Computed values

We ran GGA-PBEsol on VNbC2 in I41/amd and found that its lowest optical phonon at the zone centre (negative if imaginary) is 206.7 cm⁻¹.
When tetragonal Mg3Ga in I4/mmm, no. 139 is calculated with GGA-PBEsol, the lowest optical phonon at the zone centre (negative if imaginary) is 122.3 cm⁻¹.
We ran PET-OMat-S (machine-learned potential) on tetragonal MgHf2Au3 in P4/mmm, no. 123 (pressure: 5 GPa) and found that its lowest optical phonon at the zone centre (negative if imaginary) is 53.94 cm⁻¹.
When trigonal Ba2SrZn2 in P-3m1, no. 164 is calculated with GGA-PBEsol, the lowest optical phonon at the zone centre (negative if imaginary) is 56.45 cm⁻¹, the resistivity from phonons at 300 K (in the basal plane) is 130.4 μΩ cm, the resistivity from phonons at 300 K (along c) is 107.5 μΩ cm, the electron-phonon coupling constant λ is 1.222 and the electrons' mean free path at 300 K is 1.690 nm.
When trigonal Ca2LaS3 in P-3m1, no. 164 is calculated with BLYP, the lowest optical phonon at the zone centre (negative if imaginary) is 95.01 cm⁻¹.
When SrBaTi2N4 in P4mm is calculated with GGA-PBEsol, the lowest optical phonon at the zone centre (negative if imaginary) is 95.01 cm⁻¹.
When tetragonal Tl2YbCl4 in I4/mmm, no. 139 is calculated with GGA-PBEsol, the lowest optical phonon at the zone centre (negative if imaginary) is -40.47 cm⁻¹.
When scheelite-type zirconium silicate (pressure: 10 GPa) is calculated with r²SCAN, the lowest optical phonon at the zone centre (negative if imaginary) is 211.0 cm⁻¹, the mean electronic relative permittivity is 4.201, the long-wavelength refractive index (mean over directions) is 2.050 and the birefringence (extraordinary less ordinary index) is -0.004. As measured, ZrSiO4 (phase not stated) at ambient pressure has an electronic permittivity of 3.8 (from refractive index squared). As measured, ZrSiO4 (zircon, I41/amd) at ambient pressure has a refractive index of 1.92 (visible light) and a size of the birefringence of 0.06 (at 589 nm, uniaxial positive).
We ran GGA-PBEsol on Mg2Cd3S5 in R-3m (+2% biaxial strain in the (10-10) plane, other dimensions held) and found that its lowest optical phonon at the zone centre (negative if imaginary) is 44.73 cm⁻¹.
We ran r²SCAN on trigonal NaInSnF6 in P312, no. 149 and found that its lowest optical phonon at the zone centre (negative if imaginary) is 47.98 cm⁻¹.
When BaNi3Ga2 in P6/mmm is calculated with GGA-PBEsol, the lowest optical phonon at the zone centre (negative if imaginary) is 18.34 cm⁻¹, the resistivity from phonons at 300 K (in the basal plane) is 41.84 μΩ cm, the resistivity from phonons at 300 K (along c) is 8.402 μΩ cm, the electron-phonon coupling constant λ is 0.268 and the electrons' mean free path at 300 K is 9.498 nm.
When orthorhombic Ti3Co in Immm, no. 71 (strained +1.5% in shear between [100] and [001]) is calculated with MEAM (force field) (remark: doubtful: it relaxed to a cell whose proportions differ from the given one's by over 8%), the lowest optical phonon at the zone centre (negative if imaginary) is 122.8 cm⁻¹.
When rhombohedral ordered Sc0.6Al0.4N in R-3m, no. 166 is calculated with HSE, the lowest optical phonon at the zone centre (negative if imaginary) is 126.5 cm⁻¹.
We ran r²SCAN on tetragonal ZnPdAu6 in I4/mmm, no. 139 (at the lattice parameters of CdPdAu6) and found that its lowest optical phonon at the zone centre (negative if imaginary) is 42.17 cm⁻¹.
We ran PET-OMat-S+D3(BJ) (machine-learned potential) on trigonal Ba3HfZrTiO9 in P3m1, no. 156 and found that its lowest optical phonon at the zone centre (negative if imaginary) is 90.57 cm⁻¹.
When trigonal ZrTiSe2Te2 in P3m1, no. 156 is calculated with optB88-vdW, the lowest optical phonon at the zone centre (negative if imaginary) is 17.74 cm⁻¹.